Compound, Space group, Case, Method, Remark, E_vac − E_VBM [eV]
rhombohedral LiCrSe2(11-20) surface, "R-3m, no. 166", film 14.6 angstroms in thickness, r2SCAN+rVV10, -, 5.1
monoclinic Pb2Sn2SeTe3(100) surface, "C2/m, no. 12", film 21.8 angstroms in thickness, r²SCAN, -, 4.7
BeHg4Te5, -, "(010) film, approximately 9 Å thick, indexed in the ordered unit cell, with S on the outermost Te sites", HSE12, -, 5.9
orthorhombic BaYb2NiO5(100) surface, "Immm, no. 71", film 5.5 angstroms in thickness, GGA-PBEsol, "doubtful: the cells may be in different spin or electronic states, so their differences needn't come from the stated change; 4f levels left out", 3.2
orthorhombic Ba4P2O(110) surface, "Cmce, no. 64", film 9.7 angstroms in thickness, HSE, -, 2.7
orthorhombic Ga2BAs2Sb(100) surface, "Imm2, no. 44", film 5.8 angstroms in thickness, HSE, -, 5.5
PbSnSSe, Cm, "(010) surface, 6.3 Å film", DFT-LDA, -, 4.7
stannite CuZn2InS4(100) surface, -, film 10.8 angstroms in thickness, r2SCAN+D3(BJ)-ATM+SOC, -, 5.2
monoclinic cobalt(III) chloride, "C2/m, no. 12", "sheet, 1-layer", rVV10, -, 6.8
monoclinic Na2Cu2ZrS4(001) surface, "C2/m, no. 12", film 6.5 angstroms in thickness, HSE12s, -, 3.3
ZnHfN2, R-3m, "(11-20) surface, 9.9 Å film", r²SCAN, -, 4.4
rhombohedral KClF2(11-20) surface, "R-3m, no. 166", film 6.5 angstroms in thickness, SCAN+rVV10, -, 6.4
orthorhombic LiSrAs(010) surface, "Pnma, no. 62", film 9.0 angstroms in thickness, BEEF-vdW, -, 3.4
tetragonal Sr2SbBr(101) surface, "I41/amd, no. 141", film 11.6 angstroms in thickness, r²SCAN, -, 3.1
trigonal Rb2AgRhCl6(11-20) surface, "P-3m1, no. 164", film 10.4 angstroms in thickness, HISS, -, 7.1
triclinic HgTeCl, "P-1, no. 2", "sheet, 2-layer stack", mBEEF, -, 5.7
monoclinic MgPb4Se5(010) surface, "C2/m, no. 12", film 8.4 angstroms in thickness, r²SCAN, -, 5.0
monoclinic scandium(III) telluride(010) surface, "P21/m, no. 11", film 6.1 angstroms in thickness, HSE, -, 5.6
SrO3, Aea2, "(100) surface, 11.7 Å film", GGA-PBEsol, -, 4.1
trigonal UCu2P2(11-20) surface, "P-3m1, no. 164", film 3.8 angstroms in thickness, HSE, -, 3.9
tetragonal Ba2SeTe(110) surface, "P4/mmm, no. 123", film 10.1 angstroms in thickness, HSE, -, 4.8
monoclinic BaH4O2Br2(001) surface, "C2/c, no. 15", film 11.4 angstroms in thickness, r2SCAN+D3(BJ)-ATM, -, 6.8
imiterite (Ag2HgS2), "P21/c, no. 14", "(010) surface plane, film 11.8 angstroms in thickness", HSE, -, 6.0
SnPtS2Se2, -, "neutral Se vacancy (next to 1 Pt and 2 Sn) in a sheet, 36-atom cell", GGA-PBEsol, doubtful, 5.4